Computed values

Crystal  Symmetry  System  Functional  Remark  Result
ZrPt₇Ge₂  I4/mmm, tetragonal  (100) surface plane, 6.0 Å film  HSE06  -  N(E) within ~0.2 eV of EF 0.325 states/eV per atom
Pt₅Ni  Cmmm, orthorhombic  (010) surface plane, 5.8 Å film  PBEsol  -  N(E) within ~0.2 eV of EF 1.555 states/eV per atom; spin polarization P close to the Fermi level -28.07 %; largest atomic spin magnetic moment 0.866 Bohr magnetons
NbIrCo  P6₃/mmc, hexagonal  -  r2SCAN+rVV10  -  N(E) within ~0.2 eV of EF 0.744 states/eV per atom
Y2RhNiAl  -  (100) film, about 8 Å thick (on the ordered crystal's own axes), with Ga for the outermost Al  r2SCAN  -  N(E) within ~0.2 eV of EF 0.816 states/eV per atom
K₃Sb₂  C2/c, monoclinic  (110) surface plane, 12.9 Å film  r2SCAN+rVV10  -  N(E) within ~0.2 eV of EF 0.697 states/eV per atom
Ag₃Ga₂  R3̄, rhombohedral  (101̄1) surface plane, 12.0 Å film  HISS  doubtful  N(E) within ~0.2 eV of EF 0.239 states/eV per atom
Sr₂Ni₃  Immm, orthorhombic  (100) surface plane, 4.2 Å film  PBEsol  -  N(E) within ~0.2 eV of EF 1.449 states/eV per atom
Sc₃PtNi₂  P4/mmm, tetragonal  -  HISS  -  N(E) within ~0.2 eV of EF 0.489 states/eV per atom
Mg₂La₂Sb₂N  I4/mmm, tetragonal  (001) surface plane, 8.0 Å film  HSE06  -  N(E) within ~0.2 eV of EF 0.294 states/eV per atom
TaO2  I41/a  (110) surface, 3.4 Å film  HSE06  -  N(E) within ~0.2 eV of EF 0.326 states/eV per atom
Sc₅CoGa₄  P4/mmm, tetragonal  (110) surface plane, 9.1 Å film  HSE06  -  N(E) within ~0.2 eV of EF 0.357 states/eV per atom; spin polarization P close to the Fermi level 5.34 %; largest atomic spin magnetic moment 1.785 Bohr magnetons
AuAsTe  P1̄, triclinic  -  rev-vdW-DF2  -  N(E) within ~0.2 eV of EF 0.329 states/eV per atom